DFT results

Calculations on the gas-phase ion-pair formation e⁻ + Sn(iPr)(NMe2) → Sn(iPr)⁻ + NMe2⁺ (rearranged) + e⁻ with PBE0-D3(BJ)//ωB97X-D3(BJ) (remark: not checked against measurements) yield a thermochemical reaction threshold ΔE(0 K) of 7.43 eV.
Calculations on the gas-phase dissociative electron attachment e⁻ + Ge(hmds)2 → Ge(hmds) + hmds⁻ (hmds: bis(trimethylsilyl)amido) with r2SCAN-D4//ωB97X-D3(BJ) (remark: not checked against measurements) yield a thermochemical reaction threshold ΔE(0 K) of 0.87 eV.